With r2SCAN meta-GGA, we obtain for tetragonal V₂Rh₃In (P4/mmm, #123) a mean V spin magnetic moment including the spin polarization it induces of 1.15 Bohr magnetons.